First-principles data

crystal	space group	system	theory	remark	result
vacancy of N beside a vacancy of N in free-standing monolayer h-BN	-	-	dielectric-dependent range-separated hybrid r2SCAN	such values missed their lab check	transition level ε(+2/+1) measured from the VBM -0.03 eV; defect level ε(+2/+1) with respect to the vacuum level -7.87 eV; transition level ε(+1/0) measured from the VBM 2.00 eV; defect level ε(+1/0) with respect to the vacuum level -5.85 eV; transition level ε(0/-1) measured from the VBM 5.66 eV; defect level ε(0/-1) with respect to the vacuum level -2.19 eV
MoSi$_2$	I4/mmm, No. 139	free-standing (110) slab, 0.91 nm thick,, 4 monolayers	PBEsol on rescaled r2SCAN geometries	not checked against measurements	per-atom excess energy E$_{exc}$ vs. bulk (0 K) 0.446 eV per atom; effective surface energy γ$_{eff}$ at 0 K (excess energy per nominal area) 2.43 J/m^2
a-InGaZnO (In:Ga:Zn = 2:2:1)	-	O atom (bonded to 2 In and 1 Ga at 1.86 to 2.19 Å), undefected host, quenched structure no. 5	r2SCAN	such values missed their lab check; a learned potential made the glass	NQCC C_Q for ¹⁷O 4.72 MHz; asymmetry parameter η of the electric field gradient tensor 0.37
gaseous ZrH3⁻	-	triplet, anion of: zirconium trihydride	ωB97X-D3(BJ)	a ground state's spin is unsure	shortest Zr–H bond length (central atom to ligand) 1.960 angstrom; longest Zr–H distance from the central atom to a ligand 1.977 angstrom; minimum H-Zr-H angle 107 degrees; maximum H-Zr-H angle 122 degrees
amorphous InGaZnO4 of low density (5.24 g/cm³)	-	8 O atoms (those within 4 Å of the defect) at an O vacancy (charge +2; the missing O was bonded to 2 Ga and 1 Zn; nearest metals Ga at 1.8 Å, Ga at 2.0 Å, Zn at 2.3 Å, Zn at 3.0 Å and Zn at 3.7 Å)	r2SCAN	not checked against measurements; a learned potential made the glass; includes a lasting rearrangement of the glass; without the cell's charged background, about 0.2 eV higher per unit of positive charge	site-averaged initial-state O 1s CLBE shift relative to the same sites without the defect 0.10 eV
H2O adsorbed on Si(100)-(2×1), with one Cl on each dimer atom	-	coverage 0.85 per nm², intact	RPA@PBEsol//r2SCAN+rVV10	not checked against measurements	adsorption energy (negative if bound) -0.21 eV
clean Ir(111) surface after uptake of 3.9 Br atoms/nm²	-	0.76 nm² surface cell	r2SCAN+rVV10	from a provisional projection	mean bromine–iridium ICOHP for added bromine bound to 3 iridium atoms in a face-centered cubic hollow site -1.62 eV; mean Br–Ir bond index ICOBI at the fcc adsorption site (added Br coordinated by 3 Ir) 0.26
bare W(110) surface	-	reaction [C4H10O3Si]H* + MoCl5 → [C4H10O3Si]MoCl4* + HCl at a full inhibitor layer of butyltrihydroxysilane (bound by Si(nBu)(OH)3 → SiC4H11O3* + ½ H2; 5.4 per nm²), 1.48 nm² periodic slab, gas held at 10 Pa	transition-state theory on rev-vdW-DF2//r2SCAN+rVV10	not checked against measurements; each molecule is taken to wait as the bound ion; from a constrained structure, not a true saddle; the adsorbed precursor is ionized, so this holds only at about one per cell; with estimated vibrations	Arrhenius E$_a$ of the reaction from the adsorbed state at 400 °C 2.51 eV; log10 of the surface reaction rate constant relative to the adsorbed state, k in s⁻¹, T = 400 °C -7.4
formation of CHNH* and H* from adsorbed CHNH$_2$ on (010)-oriented ScSi with Sc/Si surface termination (Miller indices for c < a < b)	-	-	harmonic transition-state theory on RPBE//rev-vdW-DF2	-	200 °C forward rate constant, log10(k/s⁻¹) 6.9; 300 °C forward rate constant, log10(k/s⁻¹) 8.1; 400 °C forward rate constant, log10(k/s⁻¹) 9.0; log10 of the reverse reaction rate per site in s⁻¹ at unit coverages and 300 °C 1.1
Si-N hydrolysis in Si(NHSiH$_3$)$_2$(OH)-NHSiH$_3$ (SiN cluster model, aqueous, F⁻-assisted)	-	extra explicit waters: 3, etchant: 1 M, mechanism: associative	ωB97M-V/SMD//B3LYP-D4	this method missed its lab check	E$_{elec}$(PC) rel. to isolated reactants -77.9 kJ/mol
gaseous CS2	-	name: carbon disulfide	ωB97X-D3(BJ)	-	central atom–ligand distance d(C–S) 1.546 angstrom; bond angle ∠(S–C–S) 180 degrees
InGaZnO4 (R3m) with Y on 25% of the Ga sites (3.1×10²¹ cm⁻³)	-	crystal with Ga and Zn in separate layers, periodic array of neutral dopants, at the undoped r2SCAN lattice, no spin-orbit coupling	HSE06 on r2SCAN geometries	not checked against measurements	conduction-band velocity normalised to the undoped value, after correction for supercell folding, at the energy to which one electron per dopant would fill the band 1.05; Bloch character of the unfolded conduction band at the filling level for one electron per dopant atom 86 %; contribution of yttrium orbitals to the conduction band at the hypothetical Fermi surface for one electron per dopant 3.0 %; host CB weight on the substitution site before doping (at E$_F$ for one electron per dopant) 4.3 %
gas-phase dissociative ionization e⁻ + GeMe3Et → GeMe3 + C2H5⁺ + 2 e⁻	-	-	ωB97M-V//ωB97X-D3(BJ)	not checked against measurements	thermochemical reaction threshold ΔE(0 K) 11.26 eV
gaseous Mo(C2H4)(CO)5	-	name: pentacarbonyl(ethylene)molybdenum	ωB97X-D3(BJ)	-	Hirshfeld charge on Mo 0.21 e; sum of Hirshfeld atomic charges over the ethylene ligand 0.01 e; lowest CO ligand charge (Hirshfeld) -0.08 e; maximum Hirshfeld ligand charge q$_{max}$(CO) -0.04 e
m-HfO$_2$	-	point defect N$_{i}$, lowest-energy configuration for each charge state	DD-r2SCAN	not checked against measurements	trace of the relaxation volume tensor for q = +1, E$_F$ at the VBM 1.9 Å³; Ω$_{rel}$ for q = +1 with E$_F$ at the conduction-band minimum 3.1 Å³; biaxial strain coefficient of the formation energy ((001) plane, tensile strain positive) in charge state +1, Fermi energy at the valence-band maximum -89 meV/%; dE^f/dε under [100] uniaxial tension, charge state +1, E$_F$ = E$_V$ 7 meV/%
hydroxylated MgO(111), with 13.1 bridging OH per nm²	-	band of the O-H stretch of OH bonded to three Mg (4 modes per cell) at the reacting site before the step O-H* + SiMe3(NMe2) → O-SiMe3* + HNMe2, cell area 0.9 nm²	r2SCAN+rVV10	such values missed their lab check in r2SCAN+rVV10	intensity-weighted ⟨ν̃_harm⟩ 3901 cm⁻¹; band position with Morse anharmonic correction 3713 cm⁻¹; harmonic wavenumber after deuteration (H → D) 2841 cm⁻¹
Si3N4	-	recoiling N atom, β-Si3N4 structure, on a threefold axis, bonded to 3 Si, 182-atom cell at 0 K, kicked along [-0.73 0.22 0.51 1], 40° from pointing at a bonded neighbour, on a line that passes 0.4 Å from the Si atom 4.3 Å ahead, one trajectory after a recoil of 15.7 eV	RPBE on r2SCAN geometries	not checked against measurements	stored energy E$_{stored}$ of the displacement damage after structural relaxation 5.84 eV
bixbyite In$_2$O$_3$	Ia-3, No. 206	Mg$_{In}$-V$_{O}$, charge +2, spin 1/2, on the In site with 6 O at a mean 2.19 Å, about C1 symmetry, nucleus: In with 6 O at 2.11 to 2.27 Å, 2.27 Å from the atom with the most spin	r2SCAN on HSE06 geometries	the isotropic part lacks core polarization	Fermi contact hyperfine parameter a of ¹¹⁵In -61.7 MHz; axial component of the ¹¹⁵In hyperfine tensor, (A∥ − a$_{iso}$)/2 -1.90 MHz
an O vacancy in amorphous In-Ga-Zn oxide (In:Ga:Zn = 5:1:6)	-	162-atom sample no. 7, Fermi level at the conduction band minimum, against ½O2	HSE06 (relaxed in HSE06)	a learned potential made the glass; not checked against measurements; corrected for the glass's own relaxation	lowest defect formation energy over all sites, charge state +2 1.45 eV
gaseous ZnMe(tBu)	-	name: (tert-butyl)(methyl)zinc	PBE0-D3(BJ)//ωB97X-D3(BJ)	-	IE_v 8.16 eV
3C-SiC	-	point defect Be$_{C}$	HSE06	a further charge may be stable	highest stable charge q 4 e; lowest charge state that is stable -1 e
O at the Σ5 (210)[001] symmetric tilt grain boundary in bcc Mo	-	interstitial, 1.13 solute atoms/nm²	PBEsol + Landauer transport	the same calculation in r2SCAN missed its lab check on pure metals' clean boundaries; may not be converged	ΔRA relative to the clean boundary -0.028 fΩ m²; resistance-area product 0.880 fΩ m²; mean electron reflection probability 52.4 %; areal Landauer conductance 0.5957 ×10¹⁵ S/m²
Ni	Fm-3m, No. 225	He$_{i}$ migration, ferromagnetic, under 1 bar of He, as if the solution stayed dilute and no compound formed	r2SCAN + harmonic transition-state theory on rescaled RPBE geometries and vibrations	not checked against measurements; rough, as the barrier is comparable to kT; this functional tends to overestimate metals' moments	log10 permeability in atoms/(m·s) at 100 °C -50.2; log10 permeability in atoms/(m·s) at 400 °C -20.2; log10 permeability in atoms/(m·s) at 800 °C -6.3
reaction CH$_2$C* + O* → CHC* + OH* on the Pt(111) surface	-	-	optB88-vdW//rev-vdW-DF2	not checked against measurements	ΔE of reaction with adsorbates at infinite separation 0.96 eV